Relaxed structures from a DFT study of Ge on Al's site in Al2O3 (R-3c)

They can include metastable forms and reference structures, such as a clean host or a free molecule. Learned potentials proposed many of the starting structures, and made any amorphous part.

A periodic cell (Al75GeO114, charge -3), relaxed in HSE06:
190
Lattice="4.7596 10.9917 -4.3321 7.1393 -9.6178 -4.3321 -11.8989 -1.374 -4.3321" pbc="T T T"
Al -0.024 -0.01 -11.098
Al -0.026 -2.735 -10.589
Al -2.378 1.344 -10.589
Al 2.374 1.366 -10.601
O -3.115 -5.403 -9.757
O -0.903 -4.184 -9.836
O -3.096 -2.884 -9.786
O 4.022 -1.256 -9.751
O -0.713 -1.24 -9.786
O -3.329 0.002 -9.786
O 1.478 0.003 -9.757
O -0.684 1.309 -9.836
O 4.022 1.268 -9.753
O 1.642 -2.862 -9.746
O 6.191 0.006 -9.736
O 1.656 2.841 -9.749
O -3.102 2.852 -9.746
O -0.928 4.124 -9.746
O -3.136 5.355 -9.737
Al -4.758 -5.496 -8.903
Al 0.001 -5.486 -8.918
Al 2.38 -1.373 -8.903
Al 7.144 -1.376 -8.901
Al -4.759 2.746 -8.903
Al -0.008 2.743 -8.918
Al 4.758 2.747 -8.912
Al -2.44 6.843 -8.9
Al -2.379 -1.374 -8.714
Al 9.52 0 -8.593
Al -2.379 -4.139 -8.48
Al -4.774 0.008 -8.48
Al 0.015 0.009 -8.48
Al -4.762 -8.247 -8.423
Al 2.371 -4.112 -8.412
Al 4.765 -0.001 -8.423
Al -2.383 4.109 -8.412
Al 2.37 4.083 -8.428
Al -4.767 8.254 -8.418
O -1.529 -2.75 -7.804
O -3.996 -1.423 -7.804
O -1.613 0.05 -7.804
O -3.825 -9.625 -7.601
O -1.663 -8.351 -7.587
O -6.415 -8.346 -7.594
O -4.037 -6.772 -7.58
O 0.725 -6.746 -7.582
O -6.223 -5.511 -7.586
O -1.463 -5.514 -7.597
O 3.3 -5.471 -7.556
O -4.041 -4.264 -7.606
O 0.733 -4.237 -7.582
O 5.496 -4.22 -7.581
O 7.856 -2.656 -7.572
O -6.414 -2.638 -7.582
O 3.125 -2.635 -7.586
O 0.955 -1.369 -7.606
O 5.677 -1.383 -7.594
O 10.452 -1.373 -7.61
O -6.422 -0.098 -7.597
O 3.125 -0.111 -7.58
O 7.865 -0.121 -7.61
O -4.051 1.51 -7.606
O 0.747 1.489 -7.597
O 5.489 1.499 -7.601
O 10.242 1.493 -7.61
O 3.305 2.734 -7.588
O -6.225 2.761 -7.58
O -1.456 2.752 -7.582
O 8.052 2.768 -7.572
O -4.04 4.023 -7.586
O 0.721 4 -7.582
O 5.481 4.013 -7.582
O 3.103 5.548 -7.585
O -6.4 5.607 -7.594
O -1.671 5.593 -7.556
O -3.852 6.868 -7.581
O -6.387 8.131 -7.572
O -1.688 8.122 -7.573
O -4.023 9.734 -7.582
O 0.911 6.838 -7.523
Al -4.686 -2.706 -6.792
Al -0.072 -2.706 -6.793
Al 9.523 -2.722 -6.766
Al -2.379 1.29 -6.793
Al 7.161 1.358 -6.766
Al -7.134 -6.885 -6.73
Al -2.39 -6.87 -6.741
Al 2.371 -6.858 -6.718
Al 4.771 -2.737 -6.73
Al -7.134 1.383 -6.741
Al 2.386 1.365 -6.741
Al -4.774 5.499 -6.73
Al -0.005 5.481 -6.718
Al 4.744 5.491 -6.735
Al -2.375 9.634 -6.735
Al -0.003 -5.477 -6.274
Al 4.772 -5.497 -6.255
Al -7.12 -1.38 -6.274
Al 7.165 -1.358 -6.257
Al -0.014 2.735 -6.274
Al 4.77 2.746 -6.268
Al -9.522 2.757 -6.268
Al -2.384 6.88 -6.255
Al 7.133 6.86 -6.255
Al 2.42 -9.624 -6.214
Al -4.776 -5.47 -6.248
Al 2.367 -1.402 -6.248
Al -4.728 2.749 -6.248
Al 2.366 6.907 -6.214
Ge -2.379 -1.374 -5.583
O 6.348 0.127 -5.504
O 4.008 -9.678 -5.378
O 1.641 -8.129 -5.403
O 6.43 -8.112 -5.404
O -0.918 -6.874 -5.427
O 3.84 -6.852 -5.405
O -3.116 -5.673 -5.41
O 1.648 -5.621 -5.408
O 6.422 -5.603 -5.419
O -5.621 -4.073 -5.409
O -0.735 -4.004 -5.431
O 4.07 -4.02 -5.405
O -3.513 -3.1 -5.38
O 1.579 -2.833 -5.409
O -8.071 -2.739 -5.408
O 6.221 -2.739 -5.414
O -10.239 -1.479 -5.403
O -5.479 -1.483 -5.431
O -0.318 -1.493 -5.381
O 4.032 -1.492 -5.414
O -7.873 0.11 -5.427
O 1.712 0.137 -5.41
O -3.307 0.471 -5.381
O -10.431 1.379 -5.421
O -5.733 1.414 -5.41
O -0.924 1.365 -5.431
O 3.852 1.387 -5.417
O -7.886 2.641 -5.417
O 1.653 2.642 -5.427
O 6.398 2.652 -5.425
O -3.095 2.783 -5.409
O -5.483 4.237 -5.414
O -0.715 4.237 -5.408
O 4.031 4.222 -5.421
O -3.312 5.534 -5.405
O 1.46 5.485 -5.403
O 6.217 5.484 -5.419
O 4.039 6.732 -5.404
O -0.745 6.751 -5.405
O 1.618 8.309 -5.378
O 6.426 8.345 -5.405
O 3.895 9.612 -5.378
Al 4.757 -8.247 -4.569
Al 2.434 -4.162 -4.568
Al -9.518 0.002 -4.58
Al 4.768 -0.006 -4.586
Al 2.382 4.12 -4.58
Al -2.372 4.188 -4.568
Al 4.759 8.247 -4.569
Al -2.373 -4.21 -4.543
Al -4.838 0.038 -4.544
Al 0.073 0.049 -4.544
Al 2.375 -6.882 -4.086
Al -4.828 -2.837 -4.113
Al 0.112 -2.763 -4.113
Al 4.773 -2.745 -4.08
Al -7.167 1.401 -4.096
Al 2.418 1.384 -4.096
Al -2.422 1.478 -4.113
Al 0.014 5.497 -4.086
Al 4.759 5.5 -4.091
O -6.264 0.034 -3.253
O 0.783 1.286 -3.253
O 3.119 2.869 -3.255
O 3.097 5.377 -3.268
O 3.118 -5.397 -3.249
O 0.95 -4.149 -3.241
O -1.554 -2.996 -3.209
O 3.132 -2.87 -3.224
Al -2.379 -1.374 -3.163
O -4.196 -1.278 -3.209
O 0.763 -1.257 -3.191
O 3.315 -0.002 -3.249
O -1.387 0.151 -3.209
O -4.052 1.289 -3.191
O -1.641 2.897 -3.241
O 0.924 4.113 -3.25
Al 2.396 -1.372 -2.386
Al 0.012 2.736 -2.403
Al -0.024 -0.031 -1.882

A periodic cell (Al75GeO114, charge -1), relaxed in HSE06:
190
Lattice="4.7596 10.9917 -4.3321 7.1393 -9.6178 -4.3321 -11.8989 -1.374 -4.3321" pbc="T T T"
Al -0.001 0.002 -11.072
Al 0.006 -2.741 -10.588
Al -2.379 1.375 -10.582
Al 2.38 1.374 -10.6
O 1.655 -2.858 -9.751
O -0.727 -1.257 -9.752
O 4.028 -1.262 -9.751
O 1.457 0.001 -9.759
O 6.212 -0.002 -9.752
O -0.727 1.264 -9.751
O 4.03 1.261 -9.759
O 1.653 2.859 -9.759
O -0.922 4.117 -9.752
O -3.104 -5.373 -9.743
O -0.916 -4.106 -9.735
O -3.107 -2.854 -9.748
O -3.298 0.001 -9.745
O -3.108 2.858 -9.74
O -3.103 5.374 -9.742
Al -4.754 -5.498 -8.903
Al 0.01 -5.48 -8.888
Al -2.373 -1.369 -8.903
Al 2.378 -1.367 -8.906
Al 7.132 -1.371 -8.903
Al 0.007 2.745 -8.906
Al 4.754 2.743 -8.906
Al -4.757 2.75 -8.899
Al -2.371 6.853 -8.888
Al -4.769 -8.255 -8.422
Al -2.37 -4.124 -8.425
Al 2.38 -4.116 -8.422
Al -4.76 -0.003 -8.425
Al 0.01 0.005 -8.419
Al 4.75 0.006 -8.419
Al 9.516 0.009 -8.424
Al -2.375 4.118 -8.422
Al 2.379 4.11 -8.419
Al -4.745 8.241 -8.421
O -3.835 -9.62 -7.59
O -6.417 -8.352 -7.567
O -1.654 -8.357 -7.59
O -4.028 -6.769 -7.59
O 0.735 -6.755 -7.567
O -6.209 -5.505 -7.58
O -1.453 -5.491 -7.571
O 3.286 -5.487 -7.574
O -4.009 -4.252 -7.577
O 0.73 -4.233 -7.577
O 5.486 -4.23 -7.581
O -6.309 -2.685 -7.597
O -1.652 -2.637 -7.582
O 3.11 -2.641 -7.584
O 7.859 -2.626 -7.58
O -3.824 -1.372 -7.58
O 0.913 -1.4 -7.616
O 5.679 -1.37 -7.583
O 10.446 -1.346 -7.577
O -6.41 -0.115 -7.586
O -1.646 -0.112 -7.583
O 3.1 -0.119 -7.596
O 7.869 -0.113 -7.582
O -4.026 1.485 -7.581
O 0.727 1.496 -7.596
O 5.515 1.491 -7.616
O 10.241 1.486 -7.571
O -1.462 2.749 -7.584
O 3.312 2.743 -7.596
O 8.06 2.749 -7.577
O -6.176 2.777 -7.571
O -4.015 4.019 -7.574
O 0.71 4.031 -7.616
O 5.492 4.013 -7.584
O -6.407 5.618 -7.58
O -1.651 5.606 -7.577
O 3.106 5.603 -7.583
O -3.837 6.863 -7.567
O 0.922 6.871 -7.582
O -6.403 8.14 -7.59
O -1.648 8.125 -7.571
O -4.03 9.733 -7.59
Al -7.138 -6.872 -6.734
Al -2.378 -6.87 -6.74
Al 2.377 -6.87 -6.734
Al -4.722 -2.765 -6.74
Al -0.002 -2.748 -6.74
Al 4.76 -2.748 -6.737
Al 9.515 -2.707 -6.74
Al -7.09 1.398 -6.725
Al -2.379 1.373 -6.737
Al 2.38 1.374 -6.666
Al 7.14 1.371 -6.74
Al -4.759 5.498 -6.734
Al 0.002 5.497 -6.74
Al 4.759 5.495 -6.737
Al -2.381 9.616 -6.74
Al 2.371 -9.617 -6.256
Al -4.756 -5.505 -6.256
Al 4.74 -5.491 -6.256
Al -7.116 -1.427 -6.259
Al -2.381 -1.371 -6.258
Al 2.375 -1.381 -6.271
Al 7.137 -1.377 -6.258
Al 4.768 2.747 -6.271
Al -9.485 2.794 -6.259
Al -4.745 2.762 -6.256
Al -0.003 2.755 -6.271
Al 7.145 6.85 -6.256
Al 2.383 6.869 -6.258
Al 0.001 -5.498 -6.25
Al -2.381 6.869 -6.25
O 1.572 0.058 -5.512
O 3.923 1.332 -5.511
O 1.644 2.731 -5.512
O 4.013 -9.732 -5.402
O 1.647 -8.13 -5.419
O 6.378 -8.128 -5.363
O -0.922 -6.872 -5.419
O 3.826 -6.87 -5.409
O -3.105 -5.612 -5.42
O 1.649 -5.608 -5.408
O 6.401 -5.605 -5.414
O -5.477 -4.024 -5.403
O -0.729 -4.014 -5.413
O 4.031 -4.017 -5.41
O -8.049 -2.779 -5.364
O -3.297 -2.753 -5.416
O 1.456 -2.758 -5.418
O 6.226 -2.762 -5.425
O -10.249 -1.483 -5.449
O -5.481 -1.496 -5.411
O -0.741 -1.499 -5.42
O 4.042 -1.511 -5.432
O -7.87 0.109 -5.449
O -3.125 0.11 -5.425
O 6.428 0.108 -5.42
O -10.438 1.373 -5.449
O -5.675 1.38 -5.414
O -0.95 1.376 -5.432
O -3.114 2.64 -5.41
O 6.42 2.64 -5.418
O -7.848 2.662 -5.363
O -5.483 4.243 -5.409
O -0.737 4.239 -5.418
O 4.046 4.256 -5.432
O -3.301 5.497 -5.408
O 1.452 5.513 -5.42
O 6.223 5.499 -5.41
O -0.732 6.76 -5.413
O 4.038 6.772 -5.425
O 6.413 8.346 -5.414
O 1.645 8.353 -5.416
O 3.824 9.616 -5.411
Al 4.741 -8.243 -4.556
Al -2.379 -4.13 -4.571
Al 2.381 -4.126 -4.567
Al -9.519 0 -4.597
Al -4.765 -0.004 -4.571
Al -0.018 0.001 -4.591
Al 4.768 -0.016 -4.591
Al -2.383 4.123 -4.567
Al 2.389 4.137 -4.591
Al 4.758 8.25 -4.571
Al 2.374 -6.873 -4.09
Al -4.766 -2.756 -4.092
Al -0.002 -2.747 -4.093
Al 4.77 -2.747 -4.083
Al -7.144 1.388 -4.089
Al -2.384 1.364 -4.083
Al 0.002 5.497 -4.093
Al 4.753 5.504 -4.083
Ge 2.38 1.374 -3.82
O 0.726 -1.262 -3.254
O -1.551 -0.065 -3.265
O -6.228 0.002 -3.258
O 0.924 4.123 -3.254
O 3.099 5.497 -3.265
O 3.108 -5.402 -3.242
O 0.92 -4.126 -3.249
O -1.656 -2.873 -3.248
O 3.113 -2.91 -3.239
O -4.058 -1.272 -3.245
O 3.478 -0.281 -3.216
O 0.397 1.25 -3.217
O -4.042 1.259 -3.248
O -1.697 2.88 -3.239
O 3.264 3.153 -3.217
Al -2.413 -1.398 -2.408
Al 2.376 -1.43 -2.393
Al -0.046 2.778 -2.393
Al -0.058 0.006 -1.927

A periodic cell (Al75GeO114, charge +1), relaxed in HSE06:
190
Lattice="4.7596 10.9917 -4.3321 7.1393 -9.6178 -4.3321 -11.8989 -1.374 -4.3321" pbc="T T T"
Al 0.002 0.001 -11.08
Al 0.006 -2.752 -10.596
Al -2.379 1.381 -10.596
Al 2.379 1.375 -10.59
O -3.106 5.386 -9.75
O -3.111 -5.383 -9.747
O -0.926 -4.115 -9.738
O -3.111 -2.862 -9.747
O 1.652 -2.861 -9.748
O -0.726 -1.263 -9.748
O 4.032 -1.263 -9.746
O -3.303 0.003 -9.748
O 1.457 -0.003 -9.747
O 6.217 -0.001 -9.749
O -0.733 1.256 -9.738
O 4.03 1.261 -9.747
O -3.108 2.862 -9.748
O 1.65 2.86 -9.747
O -0.922 4.122 -9.749
Al -2.38 -1.374 -8.968
Al -4.767 -5.498 -8.908
Al 0.001 -5.497 -8.907
Al 2.385 -1.379 -8.908
Al 7.138 -1.375 -8.907
Al 4.76 2.747 -8.905
Al -4.758 2.755 -8.908
Al 0 2.75 -8.907
Al -2.385 6.87 -8.905
Al -4.759 -8.243 -8.422
Al -2.389 -4.14 -8.435
Al 2.386 -4.126 -8.43
Al -4.771 0.017 -8.435
Al 0.02 0.001 -8.435
Al 4.758 0 -8.422
Al 9.519 0 -8.424
Al -2.38 4.13 -8.43
Al 2.381 4.114 -8.422
Al -4.76 8.244 -8.424
O -3.839 -9.617 -7.58
O -6.41 -8.356 -7.581
O -1.654 -8.355 -7.58
O -4.031 -6.755 -7.581
O 0.728 -6.76 -7.581
O -6.216 -5.492 -7.581
O -1.457 -5.492 -7.578
O 3.305 -5.5 -7.586
O -4.03 -4.229 -7.58
O 0.735 -4.241 -7.585
O 5.487 -4.233 -7.583
O -6.421 -2.638 -7.585
O -1.643 -2.623 -7.575
O 3.104 -2.637 -7.581
O 7.867 -2.635 -7.583
O -3.83 -1.388 -7.575
O 0.917 -1.376 -7.58
O 5.681 -1.373 -7.581
O 10.441 -1.373 -7.58
O -6.408 -0.114 -7.579
O -1.667 -0.111 -7.575
O 3.105 -0.113 -7.581
O 7.869 -0.112 -7.58
O -4.027 1.483 -7.58
O 0.725 1.484 -7.579
O 5.488 1.484 -7.58
O 10.247 1.485 -7.58
O -6.214 2.746 -7.581
O 3.303 2.746 -7.58
O 8.063 2.748 -7.583
O -1.454 2.757 -7.585
O -4.028 4.007 -7.581
O 0.73 4.01 -7.581
O 5.489 4.007 -7.581
O -6.411 5.607 -7.581
O -1.649 5.612 -7.586
O 3.11 5.607 -7.581
O -3.838 6.869 -7.583
O 0.927 6.876 -7.591
O -6.412 8.131 -7.583
O -1.659 8.134 -7.58
O -4.034 9.73 -7.581
Al -7.14 -6.868 -6.743
Al -2.38 -6.871 -6.738
Al 2.38 -6.871 -6.741
Al -4.801 -2.772 -6.744
Al 0.041 -2.771 -6.744
Al 4.758 -2.749 -6.743
Al 9.519 -2.75 -6.748
Al -7.141 1.374 -6.738
Al -2.38 1.422 -6.744
Al 2.38 1.375 -6.739
Al 7.138 1.375 -6.748
Al -4.758 5.495 -6.743
Al 0 5.497 -6.741
Al 4.762 5.489 -6.734
Al -2.387 9.619 -6.734
Al -4.757 -5.505 -6.258
Al 0.001 -5.505 -6.257
Al 4.759 -5.495 -6.257
Al -7.148 -1.37 -6.257
Ge -2.38 -1.374 -6.27
Al 2.386 -1.367 -6.258
Al 7.132 -1.377 -6.263
Al -9.519 2.748 -6.258
Al -4.769 2.75 -6.258
Al 4.759 2.747 -6.258
Al 0.007 2.754 -6.257
Al -2.381 6.869 -6.257
Al 7.141 6.87 -6.257
Al 2.378 -9.619 -6.249
Al 2.381 6.869 -6.249
O 4.031 -9.73 -5.419
O 1.652 -8.132 -5.418
O 6.409 -8.132 -5.417
O -0.924 -6.87 -5.414
O 3.836 -6.871 -5.42
O -3.106 -5.605 -5.415
O 1.65 -5.607 -5.417
O 6.409 -5.608 -5.414
O -5.476 -4.005 -5.413
O -0.725 -4.001 -5.419
O 4.027 -4.009 -5.418
O -8.061 -2.748 -5.417
O -3.28 -2.746 -5.432
O 1.446 -2.74 -5.413
O 6.215 -2.748 -5.416
O -10.248 -1.487 -5.418
O -5.482 -1.494 -5.419
O -0.742 -1.467 -5.432
O 4.03 -1.485 -5.417
O -7.868 0.113 -5.414
O -3.119 0.091 -5.432
O 1.647 0.113 -5.415
O 6.418 0.111 -5.405
O -10.443 1.375 -5.415
O -5.681 1.37 -5.415
O -0.933 1.373 -5.419
O 3.838 1.373 -5.414
O -7.868 2.637 -5.414
O -3.11 2.622 -5.413
O 1.652 2.635 -5.414
O 6.413 2.637 -5.415
O -5.489 4.233 -5.417
O -0.729 4.233 -5.417
O 4.032 4.234 -5.415
O -3.301 5.493 -5.418
O 1.457 5.497 -5.418
O 6.217 5.497 -5.414
O -0.727 6.758 -5.42
O 4.031 6.759 -5.417
O 1.651 8.357 -5.419
O 6.409 8.357 -5.42
O 3.836 9.618 -5.419
Al 4.759 -8.243 -4.575
Al -2.363 -4.146 -4.555
Al 2.382 -4.126 -4.573
Al -9.521 0 -4.573
Al -4.789 -0.003 -4.555
Al 0.012 0.026 -4.555
Al 4.757 -0.001 -4.575
Al -2.377 4.126 -4.573
Al 2.38 4.123 -4.573
Al 4.761 8.244 -4.575
Al 2.38 -6.87 -4.092
Al 0.01 -2.766 -4.07
Al 4.752 -2.752 -4.098
Al -4.78 -2.748 -4.07
Al -7.147 1.377 -4.09
Al -2.37 1.391 -4.07
Al 2.386 1.379 -4.09
Al 0 5.496 -4.092
Al 4.76 5.495 -4.09
O 3.109 -5.384 -3.251
O -1.649 -2.857 -3.258
O 3.103 -2.86 -3.254
O -4.03 -1.265 -3.258
O 0.721 -1.261 -3.259
O -1.461 0 -3.258
O -4.028 1.255 -3.259
O 0.924 -4.129 -3.248
O -6.219 -0.001 -3.249
O 3.301 0.001 -3.249
O 0.728 1.264 -3.249
O -1.646 2.865 -3.248
O 3.11 2.861 -3.248
O 0.924 4.124 -3.249
O 3.11 5.385 -3.248
Al -2.38 -1.374 -2.403
Al 2.378 -1.374 -2.409
Al 0.004 2.753 -2.402
Al -0.001 0.002 -1.917

A periodic cell (Al75GeO114, charge +1), relaxed in HSE06:
190
Lattice="4.7596 10.9917 -4.3321 7.1393 -9.6178 -4.3321 -11.8989 -1.374 -4.3321" pbc="T T T"
Al -0.001 -0.001 -11.073
Al 0 -2.75 -10.587
Al -2.38 1.373 -10.591
Al 2.38 1.374 -10.589
O -0.924 -4.126 -9.751
O -3.113 -5.379 -9.745
O -3.107 -2.861 -9.749
O 1.651 -2.86 -9.747
O -0.727 -1.263 -9.747
O 4.032 -1.261 -9.749
O -3.302 0 -9.748
O 1.458 0 -9.746
O 6.217 0.001 -9.747
O -0.728 1.261 -9.749
O 4.03 1.262 -9.746
O -3.108 2.859 -9.748
O 1.651 2.859 -9.746
O -0.922 4.122 -9.747
O -3.109 5.384 -9.747
Al -4.764 -5.491 -8.899
Al 0.001 -5.496 -8.906
Al -2.38 -1.376 -8.909
Al 2.38 -1.377 -8.914
Al 7.141 -1.374 -8.909
Al -4.756 2.746 -8.905
Al -0.002 2.748 -8.914
Al 4.761 2.749 -8.914
Al -2.38 6.869 -8.906
Al -4.76 -8.243 -8.414
Al -2.38 -4.121 -8.422
Al 2.38 -4.124 -8.424
Al -4.753 0.002 -8.425
Al -0.005 -0.005 -8.429
Al 4.766 -0.003 -8.429
Al 9.518 -0.001 -8.422
Al -2.381 4.122 -8.424
Al 2.379 4.129 -8.429
Al -4.76 8.243 -8.414
O -3.836 -9.618 -7.584
O -6.41 -8.357 -7.583
O -1.652 -8.357 -7.584
O -4.031 -6.758 -7.582
O 0.728 -6.758 -7.583
O -6.218 -5.497 -7.581
O -1.457 -5.498 -7.585
O 3.304 -5.496 -7.581
O -4.033 -4.234 -7.582
O 0.729 -4.233 -7.582
O 5.49 -4.235 -7.58
O -6.425 -2.632 -7.578
O -1.652 -2.636 -7.583
O 3.111 -2.635 -7.581
O 7.871 -2.639 -7.582
O -3.841 -1.376 -7.582
O 0.926 -1.367 -7.572
O 5.684 -1.375 -7.582
O 10.443 -1.377 -7.582
O -6.418 -0.121 -7.585
O -1.653 -0.113 -7.582
O 3.111 -0.114 -7.581
O 7.868 -0.113 -7.583
O -4.033 1.485 -7.58
O 0.726 1.485 -7.581
O 5.481 1.485 -7.572
O 10.249 1.486 -7.585
O -6.218 2.743 -7.58
O -1.458 2.745 -7.581
O 8.061 2.748 -7.582
O 3.303 2.751 -7.581
O -4.031 4.008 -7.581
O 0.733 4.003 -7.572
O 5.486 4.011 -7.581
O -6.409 5.607 -7.581
O -1.651 5.607 -7.582
O 3.108 5.609 -7.582
O -3.836 6.87 -7.583
O 0.923 6.87 -7.583
O -6.411 8.132 -7.582
O -1.652 8.133 -7.585
O -4.031 9.73 -7.584
Al 2.38 1.374 -6.802
Al -7.14 -6.872 -6.739
Al -2.38 -6.869 -6.741
Al 2.379 -6.869 -6.739
Al -4.757 -2.752 -6.738
Al -0.002 -2.751 -6.742
Al 4.765 -2.749 -6.741
Al 9.521 -2.744 -6.738
Al -7.11 1.371 -6.72
Al -2.384 1.369 -6.741
Al 7.143 1.373 -6.742
Al -4.758 5.496 -6.739
Al -0.001 5.499 -6.742
Al 4.758 5.501 -6.741
Al -2.379 9.617 -6.741
Al 2.381 -9.617 -6.255
Al -4.761 -5.496 -6.255
Al 0 -5.496 -6.259
Al 4.752 -5.493 -6.256
Al -2.386 -1.377 -6.264
Al 2.388 -1.393 -6.269
Al 7.145 -1.379 -6.263
Al -0.02 2.75 -6.269
Al -4.753 2.753 -6.256
Al 4.771 2.764 -6.269
Al -2.379 6.87 -6.259
Al 2.381 6.877 -6.263
Al 7.141 6.862 -6.256
Al -7.12 -1.374 -6.236
Al -9.529 2.765 -6.236
O 4.035 -9.729 -5.418
O 1.652 -8.132 -5.414
O 6.418 -8.131 -5.425
O -0.924 -6.87 -5.417
O 3.838 -6.869 -5.415
O -3.11 -5.609 -5.415
O 1.65 -5.608 -5.415
O 6.41 -5.605 -5.415
O -5.491 -4.007 -5.418
O -0.728 -4.01 -5.416
O 4.029 -4.007 -5.414
O -8.067 -2.742 -5.425
O -3.303 -2.749 -5.417
O 1.456 -2.744 -5.413
O 6.214 -2.744 -5.413
O -10.25 -1.483 -5.424
O -5.481 -1.484 -5.413
O -0.735 -1.492 -5.419
O 4.029 -1.481 -5.413
O -7.869 0.108 -5.424
O -3.103 0.112 -5.413
O 1.643 0.125 -5.409
O 6.419 0.109 -5.419
O -10.438 1.374 -5.424
O -5.679 1.373 -5.415
O -0.917 1.373 -5.413
O 3.83 1.36 -5.409
O -7.871 2.629 -5.425
O -3.104 2.636 -5.414
O 1.667 2.637 -5.409
O 6.407 2.633 -5.413
O -5.488 4.233 -5.415
O -0.724 4.232 -5.413
O 4.028 4.229 -5.414
O -3.302 5.497 -5.415
O 1.455 5.504 -5.419
O 6.215 5.492 -5.414
O -0.729 6.757 -5.416
O 4.029 6.753 -5.413
O 1.651 8.357 -5.417
O 6.408 8.354 -5.415
O 3.835 9.611 -5.413
Al 4.759 -8.243 -4.574
Al -2.381 -4.121 -4.577
Al 2.377 -4.124 -4.573
Al -9.519 0 -4.568
Al -4.753 0.001 -4.567
Al -0.042 -0.023 -4.578
Al 4.8 -0.025 -4.578
Al -2.38 4.125 -4.573
Al 2.381 4.169 -4.578
Al 4.757 8.237 -4.567
Al 2.381 -6.869 -4.092
Al -0.001 -2.755 -4.093
Al 4.754 -2.757 -4.09
Al -4.758 -2.749 -4.09
Al -7.138 1.373 -4.082
Al -2.385 1.383 -4.09
Ge 2.38 1.374 -4.104
Al -0.005 5.5 -4.093
Al 4.77 5.496 -4.09
O 0.725 -1.252 -3.252
O 3.279 0.001 -3.266
O 0.742 1.281 -3.266
O 3.119 2.839 -3.266
O 0.934 4.12 -3.252
O 3.107 -5.383 -3.249
O 0.923 -4.12 -3.248
O -1.65 -2.856 -3.25
O 3.105 -2.857 -3.248
O -4.029 -1.26 -3.25
O -6.217 -0.001 -3.25
O -1.446 0.01 -3.246
O -4.031 1.263 -3.249
O -1.646 2.861 -3.248
O 3.112 5.369 -3.246
Al -2.384 -1.374 -2.406
Al 2.362 -1.398 -2.388
Al -0.012 2.775 -2.388
Al -0.01 -0.017 -1.904
